DFT results

With AM05, we obtain for monoclinic HfWTi₂Si₄ [#6] (+0.8% uniaxial strain along [100]) a density of states within about 0.2 eV of the Fermi level of 0.550 states/eV per atom.

With LDA, we obtain for trigonal RhCo₂Ag [#156] a density of states within about 0.2 eV of the Fermi level of 0.869 states/eV per atom, a mean Fermi velocity of 3.488 10⁵ m/s, a spin polarisation near the Fermi level of -20.45 % and a largest spin moment on one atom of 1.791 μB.

With r2SCAN, we obtain for orthorhombic ordered Zr₀.₂₅Hf₀.₇₅Si [#25] (at 12 GPa) a density of states within about 0.2 eV of the Fermi level of 0.374 states/eV per atom.

With PBEsol, we obtain for monoclinic TiNb₂MoN₄ [#10] a density of states within about 0.2 eV of the Fermi level of 0.276 states/eV per atom.

Calculations on hexagonal Cu₂CdSn [#187] (+2.4% biaxial strain in the (11-20) plane) with PBEsol yield a density of states within about 0.2 eV of the Fermi level of 0.461 states/eV per atom, a mean Fermi velocity of 9.444 10⁵ m/s and a mean in-plane stress, positive in tension of 0.937 GPa.

Calculations on orthorhombic ordered Sn₀.₅Ge₀.₅ [#51] (at 6 GPa) with LDA (remark: doubtful) yield a density of states within about 0.2 eV of the Fermi level of 0.061 states/eV per atom.

With PBEsol, we obtain for monoclinic TiNbAl₆ [#12] (-1.2% biaxial strain in the (100) plane) a density of states within about 0.2 eV of the Fermi level of 0.311 states/eV per atom, an energy relative to the unstrained cell of 4.619 meV/atom and a mean in-plane stress, positive in tension of -3.881 GPa.

With r2SCAN, we obtain for umangite (Cu₃Se₂) (+1% biaxial strain in the (001) plane) a density of states within about 0.2 eV of the Fermi level of 0.844 states/eV per atom, an energy relative to the unstrained cell of 0.931 meV/atom and a mean in-plane stress, positive in tension of 0.795 GPa.

With PBEsol, we obtain for orthorhombic NbZrV₂Si₄ [#25] (at 4 GPa) a density of states within about 0.2 eV of the Fermi level of 0.692 states/eV per atom.

With SCAN, we obtain for cubic Ta₆AgAl [#200] (+1.5% biaxial strain in the (001) plane) a density of states within about 0.2 eV of the Fermi level of 1.286 states/eV per atom.

With WC, we obtain for orthorhombic CoPdSbAs [#25] a density of states within about 0.2 eV of the Fermi level of 0.601 states/eV per atom.

Calculations on orthorhombic ordered Ta₀.₅Nb₀.₅As₀.₅P₀.₅ [#25] with revTPSS (remark: doubtful) yield a density of states within about 0.2 eV of the Fermi level of 0.104 states/eV per atom.

Calculations on trigonal HfZr₂CN₂ [#156] (-2% biaxial strain in the (11-20) plane) with LAK yield a density of states within about 0.2 eV of the Fermi level of 0.265 states/eV per atom.

Experimentally, unstrained Fe0.5Ni0.5 (alloy, Fm-3m) has an ordered moment of 2.54 μB (single crystal, for Fe, 300 K, disordered, neutron scattering). Calculations on monoclinic NiFe [#12] (-0.75% biaxial strain in the (001) plane) with PBEsol yield a density of states within about 0.2 eV of the Fermi level of 0.884 states/eV per atom, a mean Fermi velocity of 2.968 10⁵ m/s, a spin polarisation near the Fermi level of -52.87 %, a largest spin moment on one atom of 2.510 μB, an energy relative to the unstrained cell of 1.361 meV/atom and a mean in-plane stress, positive in tension of -2.580 GPa.

With AM05, we obtain for TiTaNb2N4 [R-3m] a density of states within about 0.2 eV of the Fermi level of 0.418 states/eV per atom.

Calculations on TaMoRuCo [Pmmm] with TPSS yield a density of states within about 0.2 eV of the Fermi level of 1.009 states/eV per atom and a mean Fermi velocity of 4.581 10⁵ m/s.